Crystal & Space group & Theory & Remark & Result \\
\hline
monoclinic AgBi$_2$TaO$_6$ & P2$_1$/c & r2SCAN & - & elastic constant (C11) 186 GPa; elastic constant (C12) 50.1 GPa; elastic constant (C13) 80.4 GPa; elastic constant (C22) 70.5 GPa; elastic constant (C23) 54.3 GPa; elastic constant (C33) 149 GPa \\
monoclinic B$_4$C & Cm & r2SCAN & - & elastic constant (C44) 216 GPa; elastic constant (C55) 205 GPa; elastic constant (C66) 197 GPa; elastic constant (C15) -34.6 GPa; elastic constant (C25) 49.7 GPa; elastic constant (C35) 36.6 GPa \\
monoclinic CsBa$_2$Br$_5$ & P2$_1$/c & r2SCAN+rVV10 & - & elastic constant (C11) 37.2 GPa; elastic constant (C12) 18.7 GPa; elastic constant (C13) 15.2 GPa; elastic constant (C22) 34.6 GPa; elastic constant (C23) 11.1 GPa; elastic constant (C33) 25.6 GPa \\
hexagonal Y$_{10}$Ge$_3$As$_3$ & P$\bar{6}$2m & r2SCAN & - & elastic constant (C11) 162 GPa; elastic constant (C12) 51.0 GPa; elastic constant (C13) 38.9 GPa; elastic constant (C33) 120 GPa; elastic constant (C44) 49.7 GPa \\
tetragonal Hf$_5$MoSi$_4$ & P4/m & r2SCAN & - & elastic constant (C16) -3.0 GPa \\
orthorhombic MgZnTe$_2$ & Pmn2$_1$ & r2SCAN+rVV10 & - & elastic constant (C44) 15.1 GPa; elastic constant (C55) 14.6 GPa; elastic constant (C66) 15.7 GPa \\
monoclinic Sr$_3$Zn$_3$Ga & C2/m & r2SCAN & - & elastic constant (C11) 47.8 GPa; elastic constant (C12) 25.1 GPa; elastic constant (C13) 15.6 GPa; elastic constant (C22) 59.3 GPa; elastic constant (C23) 21.0 GPa; elastic constant (C33) 54.4 GPa \\
C9H10ClNO3 & Cc & r2SCAN+rVV10 & elastically unstable & elastic constant (C11) 21.6 GPa; elastic constant (C12) 13.7 GPa; elastic constant (C13) 12.5 GPa; elastic constant (C22) 23.7 GPa; elastic constant (C23) 10.3 GPa; elastic constant (C33) 31.1 GPa \\